bare Al(111), surface Al atom (bonded to 9 Al, and to Si of the adsorbate; 0.2 Å above the adsorbate-free surface's top heavy atom) beside reacted SiHCl3 (split into Cl2HSi (on Al) and Cl (on Al)), coverage 0.91 per nm² / r2SCAN on r2SCAN+rVV10 geometries (remark: other products may be lower) / ground-state partial charge on Al from Bader analysis: 0.56 e / net Bader charge of the core-ionized aluminum atom, core-hole charge included: -1.00 e
rhombohedral LaAlO3 (No. 167), bismuth atom occupying an aluminum lattice site, charge +2, atom: Al with 6 O at 1.86 to 1.91 Å, 3.9 Å from the defect / r²SCAN / ground-state q_Bader(Al): 2.52 e / Bader charge difference Δq of Al (defective minus pristine crystal): 0.00 e
hydroxyl-covered (0001) face of alpha-Al2O3 bearing 15.3 bridged OH groups per square nanometre, Al atom (in a molecule with no bond to the surface; bonded to 3 C) of intact adsorbed Al2Me6, coverage 0.73 per nm² / r2SCAN on r2SCAN+rVV10 geometries (remark: partly dissociated, with a bond stretched by over 18%) / ground-state partial charge on Al from Bader analysis: 2.28 e / net Bader charge of the core-ionized aluminum atom, core-hole charge included: 2.25 e / number of electrons gained by the adsorbate on core-hole formation from Bader analysis, which overestimates the charge transfer: 0.07
monoclinic Ga2O3, defect pair of an aluminum atom occupying a gallium lattice site and a magnesium atom occupying a gallium lattice site, charge -1, on the Ga site with 6 O at 1.94 to 2.08 Å, atom: Al with 6 O at 1.83 to 2.04 Å, part of the defect / r²SCAN / ground-state q_Bader(Al): 2.53 e
ZnSe, defect pair of an aluminum atom occupying a zinc lattice site and a lithium atom occupying a zinc lattice site, charge 0, atom: Al with 4 Se at 2.37 to 2.42 Å, part of the defect / r²SCAN / ground-state q_Bader(Al): 2.17 e
AlAs, defect pair of an oxygen atom occupying an arsenic lattice site and the aluminum vacancy, charge -2 / r²SCAN / average net Bader charge of 3 aluminum atoms at a distance of 2.6 Å from the defect centre: 2.09 e / average net Bader charge of 3 arsenic atoms at a distance of 3.1 Å from the defect centre: -1.81 e / average net Bader charge of 4 arsenic atoms at a distance of 3.9 Å from the defect centre: -1.96 e / average net Bader charge of 5 aluminum atoms at a distance of 4.2 Å from the defect centre: 1.96 e / average net Bader charge of 3 arsenic atoms at a distance of 4.8 Å from the defect centre: -1.99 e
AlN, defect pair of a germanium atom occupying an aluminum lattice site and a lithium atom occupying an aluminum lattice site, charge -1 / r²SCAN / average net Bader charge of 2 aluminum atoms at a distance of 3.4 Å from the defect centre: 2.41 e / QTAIM charge of a single Al atom 3.8 Å away from the defect centre: 2.41 e / average net Bader charge of 2 aluminum atoms at a distance of 4.1 Å from the defect centre: 2.41 e / average net Bader charge of 2 aluminum atoms at a distance of 4.4 Å from the defect centre: 2.41 e
an extra Al atom in amorphous As2Se3, charge +1, mean over cells' lowest sites / r²SCAN (remark: a learned potential made the glass; the guest binds to a flaw of the glass in some cells) / Bader effective charge of Al, positive for electron loss: 2.20 e / net spin magnetization: 0.0 μB